First-principles data

crystal  symmetry  system  method  remark  result
Ag$_{2}$Ga$_{2}$Se$_{3}$Te  R3m  -  r²SCAN+D3(BJ)  -  volume 26.6 A^3/atom
thallium arsenic selenide  R3m  -  HSE03  without LO-TO splitting  highest-frequency Γ mode without LO–TO splitting 246 cm^-1
InGeTe$_{2}$  R$\bar{3}$m  -1.5% biaxial strain in the (0001) plane  PBEsol  -  mean density of states in a window of roughly ±0.2 eV centred on E$_{F}$ 0.395 states/eV per atom; average Fermi velocity 7.546 10⁵ m/s; isotropically averaged Drude plasma energy 5.279 eV; basal-plane Drude plasma energy ħω_p 5.275 eV; unscreened plasma frequency along c 5.285 eV; direction-averaged ρλ 15.66 10⁻¹⁶ Ω m²
TaW$_{2}$Nb  Pm  on the lattice of TaW2Mo  HSE06  -  mean density of states in a window of roughly ±0.2 eV centred on E$_{F}$ 0.614 states/eV per atom; average Fermi velocity 6.240 10⁵ m/s
niobium arsenide  I4$_{1}$md  -  LDA  -  min. optical phonon freq. at Γ (imag. as negative) 152.0 cm^-1
Zn$_{4}$S$_{3}$Se  P$\bar{4}$m2  at 16 GPa  GLLB-SC  -  theoretical VBM–CBM gap 3.99 eV
La2AgIn3  P3m1  -  HISS  without LO-TO splitting  highest-frequency Γ mode without LO–TO splitting 160 cm^-1
Ti2Pd3Ag  P4mm  on the lattice of Hf2Pd3Ag  rev-vdW-DF2  -  theoretical VBM–CBM gap 0.00 eV
LiCdIrH6  F-43m  -  N12  without LO-TO splitting  highest-frequency Γ mode without LO–TO splitting 2126 cm^-1
MgZr$_{3}$  I4/mmm  +1.5% biaxial strain in the (001) plane, other dimensions held  PBEsol  doubtful  average Fermi velocity 2.473 10⁵ m/s
Pb3MgSeTe3  Amm2  -  PBEsol  doubtful  average electronic part of the relative permittivity 20.63; isotropically averaged refractive index n(λ → ∞) 4.542
LiRh2Ga  Fm-3m  -  GAM  -  min. optical phonon freq. at Γ (imag. as negative) 183.4 cm^-1